r2SCAN run on In2Te5 (diindium pentatelluride) (I4/m) finished: effective mass of electrons = 0.30 mₑ
PBE run on IrCoSi4 (P4/mmm), (101) surface, 12.8 Å film finished: workfunction = 4.98 eV
PW91 run on InP (indium phosphide), thin (110)-oriented layer, roughly 8 Å in thickness, outermost P sites occupied by Sb finished: electron affinity χ = 3.71 eV
PBEsol run on Si2CGe (Cm), (010) surface, 5.2 Å film finished: N(E) within ~0.2 eV of EF = 0.206 states/eV per atom
PBEsol run on KYF4 (R-3m) finished: G_Hill = 29.18 GPa, VRH Young's modulus = 74.02 GPa, elastic stiffness c11 = 108.0 GPa, elastic stiffness c12 = 47.20 GPa, elastic stiffness c13 = 27.89 GPa
revPBE run on Ge5Si (P3m1), P_Si, 1 out of 4 (remark: doubtful: it includes the strain energy of another functional's geometry) finished: substitutional energy = 0.24 eV
HSE06 run on Ti2WVO8 (Cm) finished: magnetic moment = 0.22 Bohr magnetons per atom
PBE+D3(BJ) run on 3R-niobium disulfide, two-dimensional (2D) nanosheet, number of layers: 1 finished: N(E) within ~0.2 eV of EF = 0.858 states/eV per atom
PW91 run on Ti3MnO8 (P6_3mc), Mn_Ti^{0}, cell size N_atoms = 24 finished: theoretical max. energy gap near EF = 1.514 eV, theoretical E_LUMO − E_HOMO = 1.514 eV
r2SCAN run on zinc blende ZnS, Cu_Zn, x_Cu = 25% (remark: doubtful) finished: cell spin magnetic moment = 0.312 μB, max. atomic spin moment ms = 0.135 μB
PBE run on MgZnSe2 (11-20) (P3m1), thickness t = 4.1 Å finished: VBM depth below vacuum = 6.22 eV
LDA run on SiWO4 (Cmmm) (remark: doubtful: it includes the strain energy of another functional's geometry) finished: formation enthalpy = -2.66 eV/atom
PBEsol+D3(BJ) run on InGa2PSb2 (1 0 0) (I-4m2), thickness t = 4.3 Å finished: electron affinity χ = 4.05 eV
PBE run on PtNiSi2 (Pmn2_1) (remark: doubtful) finished: density of states at the Fermi level = 0.249 states/eV per atom
PBE+D3 run on NaLiAl2O4 (Pc), Mg_Li, 1 out of 4 (remark: doubtful: it includes the strain energy of another functional's geometry) finished: substitutional energy = 1.57 eV
PET-OMAD-S (machine-learned potential) run on AgGaSeTe (Cc) finished: average volume per atom = 27.0 A^3/atom
PET-OMat-S (machine-learned potential) run on VMoN2 (P3m1) finished: elastic stiffness c44 = 234.6 GPa, ν (Hill average) = 0.226
PBEsol run on RhCuAl4 (I422), Cd_Al, 1 out of 16 finished: N(E) within ~0.4 eV of EF = 0.422 states/eV per atom
PBE run on Heusler LaCu2In, Pd_Cu, 1 out of 16 (remark: doubtful: it includes the strain energy of another functional's geometry) finished: substitutional energy = -0.68 eV
PBE run on ScAg2 (I4/mmm) finished: N(E) within ~0.2 eV of EF = 0.419 states/eV per atom, Fermi-surface average of vF = 5.032 10⁵ m/s
PBEsol run on PdPt2Au2Ag (Amm2) finished: average volume per atom = 15.8 A^3/atom
PBEsol run on Ba2SbVO6 (Pm) finished: average volume per atom = 17.5 A^3/atom
rev-vdW-DF2 run on W2SeTe3 (C2/m), two-dimensional (2D) nanosheet, number of layers: 1 (remark: doubtful) finished: VBM depth below vacuum = 4.84 eV
PBEsol run on ZrTa3C4 (Pm-3m), V_C^{0} (next to 6 Ta), cell size N_atoms = 32 finished: mean outward displacement of first-shell atoms from the defect site = 0.128 Å, maximum host-atom displacement = 0.128 Å
PBEsol run on ZrSi2 (zirconium disilicide) (Cmcm), (0 0 1) surface plane, thickness t = 5.5 Å finished: specific surface energy = 1.85 J m-2
HSE06 run on InGaO3 (R3c) finished: theoretical band gap Eg = 3.40 eV [lab value: InGaO3 (β-Ga2O3 type, C2/m): band gap = 3.3 eV (approximate)]
r2SCAN run on Zr3TiN2 (Amm2), N_i^{0}, 24-atom host supercell, chemical potentials taken from the elemental phases (remark: doubtful: it includes the strain energy of another functional's geometry) finished: ΔEf = -3.13 eV
PBE+D3(BJ) run on La4S5O (0 1 0) (Cm), thickness t = 8.6 Å finished: electron affinity χ = 2.03 eV
PBE run on tetragonal LaOCl (P4/nmm), As substituting for O, 1 in 8 finished: substitutional energy = 8.63 eV
MACE-MPA-0 (machine-learned potential) run on CuPt-ordered InGaSb2 (R3m), (11-20) surface, 4.4 Å film finished: specific surface energy = 0.34 J m-2
r2SCAN+rVV10 run on BiSb3Se2Te4, Pb_Sb (site 1 of 3) in a sheet, 1 out of 6 (remark: doubtful: it includes the strain energy of another functional's geometry) finished: substitutional energy = -0.03 eV
PBEsol run on Ti2InC MAX phase, V_C^{0}, cell size N_atoms = 32 finished: mean outward displacement of first-shell atoms from the defect site = 0.074 Å, maximum host-atom displacement = 0.076 Å